First-principles data

| compound | symmetry | system | theory | calculated energy band gap [eV] | experiment |
|---|---|---|---|---|---|
| rhombohedral Pb<sub>4</sub>PtS<sub>4</sub>Se | R-3m | - | HSE | 0.0 | - |
| χ-WCo<sub>3</sub> | - | - | HSEsol | 0.0 | - |
| B2 NiMn | - | uniaxial [111] strain of +4.5%, laterally clamped | r2SCAN-L | 0.0 | unstrained NiMn (L1_0, P4/mmm): band gap 0 eV (a metal, no gap) |
| cubic CuAlC<sub>4</sub>N<sub>4</sub> | P-43m | - | DD-r2SCANH | 6.3 | - |